According to ωB97M-V/C-PCM//B3LYP-D4, the aqueous cleavage of the Si-H bond of Si(SiH3)3-H (a cluster model of silicon) by HF2⁻ (6 further explicit waters, etchant at 1 mol/L, associative path) (remark: this method missed its lab check) has a largest free energy barrier at 25 °C measured from the reactants or any preceding minimum of 116.3 kJ/mol and a log10 of the Eyring rate constant per bond (s⁻¹) at 25 °C and 1 M etchant of -7.6. At the LC-ωPBE-D3(BJ)/SMD//B3LYP-D4 level, the aqueous cleavage of the Ge-O bond of Ge(OH)3-OH by acid hydrolysis with H3O⁺ (3 further explicit waters, etchant at 1 mol/L, an alternative to the lowest path found, associative path) (remark: this method missed its lab check; probably too high, as the hydronium must stay beside the bond) shows a largest free energy barrier at 25 °C measured from the reactants or any preceding minimum of 55.6 kJ/mol. According to PBE0-D3(BJ)/SMD//B3LYP-D4, the F⁻-induced scission of the Sn–O bond of SnF3-OSi(OH)3 (a model cluster for Sn silicate) in water (3 additional explicit water molecules, 1 M etchant, pathway in which the metal first binds the incoming group) (remark: this method missed its lab check; rough, as its top isn't a saddle; the metal has fewer neighbors than in many solids, so may react far more easily than its film; the metal may hold too few waters; ωB97M-V's barriers on metals are below measured ones; forms with a further bridge, which can be much lower, were left out) has a largest free energy barrier at 25 °C measured from the reactants or any preceding minimum of 62.7 kJ/mol and a log10 of the Eyring rate constant per bond (s⁻¹) at 25 °C and 1 M etchant of 1.8. According to LC-ωPBE-D3(BJ)/SMD//B3LYP-D4, the breaking of the Si-O bond in a cluster model of SiO2, Si(OSiH3)F2-OSiH3, on reaction with H3PO4 in the aqueous phase (microsolvated with 1 extra H2O, 1 mol·L⁻¹ etchant, associative (via adduct)) (remark: this method missed its lab check) has a largest free energy barrier at 25 °C measured from the reactants or any preceding minimum of 49.1 kJ/mol and a log10 of the Eyring rate constant per bond (s⁻¹) at 25 °C and 1 M etchant of 4.2. At the LC-ωPBE-D3(BJ)/SMD//B3LYP-D4 level, the Br2-induced oxidation in water of the Al–N linkage in an Al(OH)2(H2O)–NH2 cluster representing AlN (3 additional explicit water molecules, 1 M etchant, stepwise oxidation) (remark: this method missed its lab check; the metal has fewer neighbors than in many solids, so may react far more easily than its film; the metal may hold too few waters; ωB97M-V's barriers on metals are below measured ones) shows a largest free energy barrier at 25 °C measured from the reactants or any preceding minimum of 99.1 kJ/mol and a log10 of the Eyring rate constant per bond (s⁻¹) at 25 °C and 1 M etchant of -4.6. At the ωB97M-V/C-PCM//B3LYP-D4 level, H2O2/HCl-mediated oxidation of the Ge-Ge bond of Ge(OH)3-GeH3 (cluster model for Ge) in water (3 further explicit waters, etchant at 1 mol/L, its parts already together, a second alternative to the lowest path found, multistep oxidation) (remark: this method missed its lab check; rough, as a constrained structure stands in for a saddle; probably too high, as this functional overestimates saddles with a long O-O bond; ωB97M-V's barriers for Ge and SiGe are far above those from measured etch rates) shows a largest free energy barrier at 25 °C measured from the reactants or any preceding minimum of 118.6 kJ/mol. At the PBE0-D3(BJ)/SMD//B3LYP-D4 level, the aqueous-phase reaction SiF3-Si(SiH3)2GeH3 + H2O (Si–Si cleavage, SiGe cluster model) (pure water, 3 explicit water molecules added, associative alternative to the lowest pathway identified) (remark: this method missed its lab check) shows a largest free energy barrier at 25 °C measured from the reactants or any preceding minimum of 72.5 kJ/mol. According to PBE0-D3(BJ)/SMD//B3LYP-D4, the aqueous cleavage of the Si-O bond of Si(OH)3-OC2H5 (a cluster model of deposited SiO2) by water (helped by H3PO4) (plus 3 explicit H2O, etchant conc. 1 M, proceeding associatively) (remark: this method missed its lab check) has a largest free energy barrier at 25 °C measured from the reactants or any preceding minimum of 67.3 kJ/mol and a log10 of the Eyring rate constant per bond (s⁻¹) at 25 °C and 1 M etchant of 1.0. According to ωB97M-V/SMD//B3LYP-D4, Si-O bond cleavage in Si(OSiH3)(OH)2-OH by OH⁻(aq), with Si(OSiH3)(OH)2-OH as a model cluster for SiO2 (plus 3 explicit H2O, etchant conc. 1 M, proceeding associatively) (remark: this method missed its lab check) has a largest free energy barrier at 25 °C measured from the reactants or any preceding minimum of 53.9 kJ/mol, a log10 of the Eyring rate constant per bond (s⁻¹) at 25 °C and 1 M etchant of 3.3 and a common logarithm of the per-bond second-order rate constant k_2 in L mol⁻¹ s⁻¹ (Eyring theory, 25 °C, infinite dilution) of 6.2. According to ωB97M-V/C-PCM//B3LYP-D4, the oxidation of the Si–H bond in the silicon cluster model SiH(SiH3)2–H by aqueous H2O2 (+6 explicit H2O, 1 M etchant, 1-step oxidation, alternative to the lowest route found) (remark: this method missed its lab check) has a largest free energy barrier at 25 °C measured from the reactants or any preceding minimum of 150.3 kJ/mol. According to r²SCAN-D4/SMD//B3LYP-D4, the aqueous cleavage of the Ge-Ge bond of Ge(GeH3)2(OH)-GeH3 (a cluster model of germanium) by acid hydrolysis with H3O⁺ (3 further explicit waters, etchant at 1 mol/L, direct path with no adduct) (remark: this method missed its lab check; probably too high, as the hydronium must stay beside the bond; ωB97M-V's barriers for Ge and SiGe are far above those from measured etch rates) has a largest free energy barrier at 25 °C measured from the reactants or any preceding minimum of 162.1 kJ/mol and a log10 of the Eyring rate constant per bond (s⁻¹) at 25 °C and 1 M etchant of -15.6. According to DLPNO-CCSD(T)/CBS//B3LYP-D4 plus ωB97M-V/SMD solvation, Si–Sn bond cleavage in SiH2(OH)-SnH3 (a cluster model of SiGeSn) by F⁻ in aqueous solution (plus 3 explicit H2O, etchant conc. 1 M, proceeding associatively) (remark: this method missed its lab check; rough, as its top isn't a saddle) has a largest free energy barrier at 25 °C measured from the reactants or any preceding minimum of 41.8 kJ/mol and a log10 of the Eyring rate constant per bond (s⁻¹) at 25 °C and 1 M etchant of 5.5. According to PBE0-D3(BJ)/SMD//B3LYP-D4, the hydrolytic ring opening of the silicon nitride model cluster SiF2NH(SiH2NH)2 at the Si–N bond of SiF2-NH with H3PO4 assistance in aqueous solution (3 additional explicit water molecules, 1 M etchant, associative pathway, not the lowest path found) (remark: this method missed its lab check; the vibrations don't confirm a saddle; ωB97M-V's Si-N barriers are far below those from measured etch rates) has a largest free energy barrier at 25 °C measured from the reactants or any preceding minimum of 72.8 kJ/mol. At the ωB97M-V/C-PCM//B3LYP-D4 level, the aqueous oxidation of the Si-H bond of Si(OSiH3)(SiH3)2-H (a cluster model of silicon's native oxide) by H2O2 with F⁻ (3 further explicit waters, etchant at 1 mol/L, its parts already together, multistep oxidation) (remark: this method missed its lab check) shows a largest free energy barrier at 25 °C measured from the reactants or any preceding minimum of 92.7 kJ/mol and a decadic logarithm of the Eyring–Polanyi rate per bond in s⁻¹ at 25 °C with the pre-formed etchant complex at 1 mol dm⁻³ of -3.5. According to ωB97M-V/C-PCM//B3LYP-D4, the aqueous cleavage of the Ge-Si bond of Ge(SiH3)(OH)2-SiH3 (a cluster model of SiGe) by water (6 further explicit waters, in pure water, an alternative to the lowest path found, associative path) (remark: this method missed its lab check; the vibrations don't confirm a saddle; ωB97M-V's barriers for Ge and SiGe are far above those from measured etch rates) has a largest free energy barrier at 25 °C measured from the reactants or any preceding minimum of 155.6 kJ/mol. At the PBE0-D3(BJ)/SMD//B3LYP-D4 level, the aqueous cleavage of the Sn-O bond of Sn(OH)3-OSn(OH)2CH3 (a cluster model of a tin-oxo resist) by HF with H3O⁺ (3 further explicit waters, etchant at 1 mol/L, its parts already together, a path on which the metal first binds the new group) (remark: this method missed its lab check; the metal has fewer neighbors than in many solids, so may react far more easily than its film; the metal may hold too few waters; ωB97M-V's barriers on metals are below measured ones; forms with a further bridge, which can be much lower, were left out) shows a largest free energy barrier at 25 °C measured from the reactants or any preceding minimum of 37.6 kJ/mol and a decadic logarithm of the Eyring–Polanyi rate per bond in s⁻¹ at 25 °C with the pre-formed etchant complex at 1 mol dm⁻³ of 6.2. At the PBE0-D3(BJ)/SMD//B3LYP-D4 level, the H3PO4-induced splitting of the Si–N bond in a water-solvated silicon nitride cluster (SiF3-NHSiH3) (plus 4 explicit H2O, etchant conc. 1 M, proceeding associatively) (remark: this method missed its lab check; another path, with a much lower barrier, may be taken instead; ωB97M-V's Si-N barriers are far below those from measured etch rates) shows a largest free energy barrier at 25 °C measured from the reactants or any preceding minimum of 42.6 kJ/mol and a log10 of the Eyring rate constant per bond (s⁻¹) at 25 °C and 1 M etchant of 5.3. At the PBE0-D3(BJ)/SMD//B3LYP-D4 level, the wet-etch step in which HF and H3O⁺ in water jointly break the Sc-N bond of the ScN cluster model Sc(OH)F(H2O)-NHSc(OH)2(H2O) (microsolvated by 3 additional H2O, c(preassociated etchant) = 1 mol/L, entering ligand first adds to the metal center) (remark: this method missed its lab check; the metal has fewer neighbors than in many solids, so may react far more easily than its film; the metal may hold too few waters; ωB97M-V's barriers on metals are below measured ones; forms with a further bridge, which can be much lower, were left out) shows a largest free energy barrier at 25 °C measured from the reactants or any preceding minimum of 46.9 kJ/mol and a decadic logarithm of the Eyring–Polanyi rate per bond in s⁻¹ at 25 °C with the pre-formed etchant complex at 1 mol dm⁻³ of 4.6. According to ωB97M-V/C-PCM//B3LYP-D4, hydrolytic Si–O bond scission by water alone in aqueous SiF3-OGa(OH)2(H2O) (a molecular model of gallium silicate) (3 additional explicit water molecules, pure water, associative mechanism) (remark: this method missed its lab check; the metal has fewer neighbors than in many solids, so may react far more easily than its film; the metal may hold too few waters; forms with a further bridge, which can be much lower, were left out) has a largest free energy barrier at 25 °C measured from the reactants or any preceding minimum of 39.1 kJ/mol and a log10 k (Eyring, per bond, k in s⁻¹, 25 °C, pure water) of 5.9. According to PBE0-D3(BJ)/SMD//B3LYP-D4, the aqueous cleavage of the Si-Cl bond of Si(SiH3)3-Cl (a cluster model of silicon after a halogen's etch) by OH⁻ (6 further explicit waters, etchant at 1 mol/L, direct path with no adduct) (remark: this method missed its lab check; rough, as its top isn't a saddle) has a largest free energy barrier at 25 °C measured from the reactants or any preceding minimum of 30.6 kJ/mol and a log10 of the Eyring rate constant per bond (s⁻¹) at 25 °C and 1 M etchant of 7.4. According to r²SCAN-D4/SMD//B3LYP-D4, the H3PO4-induced splitting of the Si–N bond in a water-solvated silicon nitride cluster (Si(NH2)3-NH2) (plus 2 explicit H2O, etchant conc. 1 M, proceeding associatively) (remark: this method missed its lab check; ωB97M-V's Si-N barriers are far below those from measured etch rates) has a largest free energy barrier at 25 °C measured from the reactants or any preceding minimum of 49.2 kJ/mol and a log10 of the Eyring rate constant per bond (s⁻¹) at 25 °C and 1 M etchant of 4.2. According to ωB97M-V/SMD//B3LYP-D4, the cleavage by HF with H3PO4 of the Si–O bond of Si(NH2)3–OSiH3, a silicon oxynitride cluster, in aqueous medium (3 additional explicit water molecules, 1 M preassociated etchant, associative pathway) (remark: this method missed its lab check; probably overstates the barrier, as another protonated group would leave first; a deeper minimum may come first, from which it would be higher) has a largest free energy barrier at 25 °C measured from the reactants or any preceding minimum of 97.3 kJ/mol and a decadic logarithm of the Eyring–Polanyi rate per bond in s⁻¹ at 25 °C with the pre-formed etchant complex at 1 mol dm⁻³ of -4.3. At the PBE0-D3(BJ)/SMD//B3LYP-D4 level, the aqueous GaCl2(H2O)-NHGa(OH)2(H2O) + HF2⁻ reaction (Ga–N cleavage, GaN cluster model) (3 additional explicit water molecules, 1 M etchant, pathway in which the metal first binds the incoming group) (remark: this method missed its lab check; the metal has fewer neighbors than in many solids, so may react far more easily than its film; the metal may hold too few waters; ωB97M-V's barriers on metals are below measured ones; forms with a further bridge, which can be much lower, were left out) shows a largest free energy barrier at 25 °C measured from the reactants or any preceding minimum of 52.6 kJ/mol and a log10 of the Eyring rate constant per bond (s⁻¹) at 25 °C and 1 M etchant of 3.6.